Computed values

Within r²SCAN+rVV10, monoclinic niobium tetrachloride (NbCl4) (space group C2/m, no. 12) (at 300 K) is found to have a frequency below which heat is carried (50%) of 52 cm-1 and a frequency below which heat is carried (90%) of 167 cm-1.
Within DFT (r2SCAN), Pd16S7 (space group I-43m) (at 300 K) is found to have a frequency below which heat is carried (50%) of 44 cm-1 and a frequency below which heat is carried (90%) of 122 cm-1.
trigonal As2Ca2Sr (space group P-3m1, no. 164) (at 300 K) was studied in r²SCAN+rVV10, where its frequency below which heat is carried (50%) equals 57 cm-1 and its frequency below which heat is carried (90%) equals 114 cm-1.
Within r²SCAN+U, Cu2NiSnO4 (space group P2/m) (at 300 K) is found to have a frequency below which heat is carried (50%) of 47 cm-1 and a frequency below which heat is carried (90%) of 163 cm-1.
BaCrAsO6 (space group P312) (at 600 K) was studied in r²SCAN+U, where its frequency below which heat is carried (50%) equals 59 cm-1 and its frequency below which heat is carried (90%) equals 227 cm-1.
Within r²SCAN+rVV10, triclinic PSSe3Y (space group P-1, no. 2) (at 300 K) is found to have a frequency below which heat is carried (50%) of 29 cm-1 and a frequency below which heat is carried (90%) of 139 cm-1.
Within r²SCAN+rVV10, orthorhombic Ba2NiS5Zr (space group Cmc21, no. 36) (at 600 K) is found to have a frequency below which heat is carried (50%) of 41 cm-1 and a frequency below which heat is carried (90%) of 106 cm-1.
triclinic N4Sr4Zr (space group P-1, no. 2) (at 300 K) was studied in DFT (r2SCAN), where its frequency below which heat is carried (50%) equals 43 cm-1 and its frequency below which heat is carried (90%) equals 146 cm-1.
K2NiO2 (space group I4/mmm) (at 300 K) was studied in r²SCAN+U, where its frequency below which heat is carried (50%) equals 66 cm-1 and its frequency below which heat is carried (90%) equals 123 cm-1.
LaMoO4 (space group Cmcm) (at 300 K) was studied in r²SCAN+U, where its frequency below which heat is carried (50%) equals 55 cm-1 and its frequency below which heat is carried (90%) equals 344 cm-1.
Within r²SCAN+U, tetragonal vanadium dioxide (VO2) (space group I4/m, no. 87) (at 300 K) is found to have a frequency below which heat is carried (50%) of 71 cm-1 and a frequency below which heat is carried (90%) of 224 cm-1.
trigonal barium cobalt tantalate (Ba3CoTa2O9) (space group P-3m1, no. 164) (at 300 K) was studied in r²SCAN+U, where its frequency below which heat is carried (50%) equals 70 cm-1 and its frequency below which heat is carried (90%) equals 305 cm-1.
Within DFT (r2SCAN), monoclinic Se4V2Zr (space group Cm, no. 8) (at 600 K) is found to have a frequency below which heat is carried (50%) of 54 cm-1 and a frequency below which heat is carried (90%) of 121 cm-1.
wadeite-type O9Rb2Si3Sn (at 600 K) was studied in DFT (r2SCAN), where its frequency below which heat is carried (50%) equals 54 cm-1 and its frequency below which heat is carried (90%) equals 370 cm-1.
cubic Ga4LaMn3O12 (space group Im-3, no. 204) (at 600 K) was studied in r²SCAN+U, where its frequency below which heat is carried (50%) equals 67 cm-1 and its frequency below which heat is carried (90%) equals 216 cm-1.
Within DFT (r2SCAN), shirokshinite (K0.5Na0.5MgSi2O5F) (at 600 K) is found to have a frequency below which heat is carried (50%) of 161 cm-1 and a frequency below which heat is carried (90%) of 444 cm-1.
Within DFT (r2SCAN), Nb2C (space group P-3m1) (at 300 K) is found to have a frequency below which heat is carried (50%) of 165 cm-1 and a frequency below which heat is carried (90%) of 222 cm-1.
hexagonal FLaTe (space group P63/mmc, no. 194) (at 300 K) was studied in DFT (r2SCAN), where its frequency below which heat is carried (50%) equals 66 cm-1 and its frequency below which heat is carried (90%) equals 115 cm-1.
monoclinic AuIn5Te8 (space group C2, no. 5) (at 600 K) was studied in r²SCAN+rVV10, where its frequency below which heat is carried (50%) equals 18 cm-1 and its frequency below which heat is carried (90%) equals 55 cm-1.
Ca2LaInTe4 (space group P2/m) (at 300 K) was studied in r²SCAN+rVV10, where its frequency below which heat is carried (50%) equals 38 cm-1 and its frequency below which heat is carried (90%) equals 78 cm-1.
monoclinic BaMnO8P2 (space group C2/m, no. 12) (at 600 K) was studied in r²SCAN+U, where its frequency below which heat is carried (50%) equals 131 cm-1 and its frequency below which heat is carried (90%) equals 533 cm-1.
orthorhombic MnSSe4Zn4 (space group Imm2, no. 44) (at 300 K) was studied in DFT (r2SCAN), where its frequency below which heat is carried (50%) equals 38 cm-1 and its frequency below which heat is carried (90%) equals 94 cm-1.
GeSb4S7 (space group P21/m) (at 300 K) was studied in r²SCAN+rVV10, where its frequency below which heat is carried (50%) equals 34 cm-1 and its frequency below which heat is carried (90%) equals 100 cm-1.
tetragonal CuF6FeNi (space group P42nm, no. 102) (at 300 K) was studied in r²SCAN+U, where its frequency below which heat is carried (50%) equals 75 cm-1 and its frequency below which heat is carried (90%) equals 199 cm-1.
Within DFT (r2SCAN), triclinic CuF6Sn (space group P-1, no. 2) (at 300 K) is found to have a frequency below which heat is carried (50%) of 58 cm-1 and a frequency below which heat is carried (90%) of 192 cm-1.
Within r²SCAN+U, In2VO5 (space group Pna21) (at 600 K) is found to have a frequency below which heat is carried (50%) of 60 cm-1 and a frequency below which heat is carried (90%) of 223 cm-1.
beta-boron oxide (space group Cmc21, no. 36) (at 600 K) was studied in DFT (r2SCAN), where its frequency below which heat is carried (50%) equals 190 cm-1 and its frequency below which heat is carried (90%) equals 481 cm-1.
cubic BrMoS (space group F-43m, no. 216) (at 300 K) was studied in DFT (r2SCAN), where its frequency below which heat is carried (50%) equals 52 cm-1 and its frequency below which heat is carried (90%) equals 89 cm-1.
Within DFT (r2SCAN), Pd2B (space group Pnnm) (at 300 K) is found to have a frequency below which heat is carried (50%) of 71 cm-1 and a frequency below which heat is carried (90%) of 151 cm-1.
Sr2CaSnSe4 (space group P2/m) (at 600 K) was studied in r²SCAN+rVV10, where its frequency below which heat is carried (50%) equals 45 cm-1 and its frequency below which heat is carried (90%) equals 124 cm-1.
Within r²SCAN+rVV10, monoclinic Ba6S5Se (space group C2/m, no. 12) (at 600 K) is found to have a frequency below which heat is carried (50%) of 34 cm-1 and a frequency below which heat is carried (90%) of 80 cm-1.
Within DFT (r2SCAN), perovskite SrIrO3 (space group Pnma) (at 300 K) is found to have a frequency below which heat is carried (50%) of 60 cm-1 and a frequency below which heat is carried (90%) of 190 cm-1.